First-principles data

| Compound | Symmetry | System | Theory | Wavenumber of the lowest-lying optical phonon at the Brillouin zone centre (negative if imaginary) [cm-1] |
|---|---|---|---|---|
| Mn2Ir4HgGe | No. 166 | - | SevenNet-l3i5 (machine-learned potential) | 48.99 |
| TiNb2Mo3Co7 | R3m | - | MACE-MPA-0 (machine-learned potential) | 75.44 |
| ordered Cd0.5Zn0.5S | No. 156 | - | MACE-MPA-0 (machine-learned potential) | 54.08 |
| fluorite-type CoSi2 | - | (001) biaxial strain, ε = -3% | GGA-PBEsol | 315.9 |
| ordered HgS0.6Se0.4 | No. 160 | - | PET-MAD-S 1.6+D3(BJ) (machine-learned potential) | 16.06 |
| VGeGa | Fdd2 | - | SevenNet-l3i5 (machine-learned potential) | 85.77 |
| BTaC2 | No. 160 | - | GGA-PBE | 158.5 |
| ordered Cd0.2Zn0.8O | No. 119 | - | PET-OMat-S (machine-learned potential) | 59.15 |
| PbMgSeTe | No. 156 | - | PET-OMat-S (machine-learned potential) | 30.10 |
| cubic BaSnO3 | - | +1.5% strain applied along the [110] axis | rigid-ion Morse (force field) | 134.4 |
| Li2VS2 | P-4m2 | - | PET-OMat-S (machine-learned potential) | 159.7 |
| B3 ZnO | - | strained +1.8% in shear between [001] and [110] | GGA-PBEsol | 384.5 |